Calculated properties

Formula	Space group	Functional	Rigidity modulus [GPa]	Elastic modulus (E) [GPa]	experiment
NaCaLa2Rh4O12	Pm	r²SCAN	65	174	-
AlSb (aluminium antimonide)	Pa-3	r2SCAN+rVV10	37	91	AlSb (F-43m): shear modulus = 32.5 GPa (isotropic average), Young's modulus = 83 GPa (polycrystal, 298 K)
Cs2CdGeSe4	Pca21	r2SCAN+rVV10	10	27	-
KSn2Br5	I4/mcm	r2SCAN+rVV10	10	26	-
NaGaSb4	Pnma	r2SCAN+rVV10	16	41	-
ZnAl5	P63/mmc	PBEsol	33	88	-
Mg4Zr7N11	C2/m	r2SCAN+rVV10	160	388	-
NiGaSi	F-43m	r²SCAN	54	144	-
KNaTaWO6	R3m	r²SCAN	125	315	-
Zn5Be4Fe3Si6O24	P1	r2SCAN+U	48	129	-
BeGa2O4	P21/m	r²SCAN	53	144	-
Sr2Pt7AlAs3	I-4m2	r²SCAN	39	107	-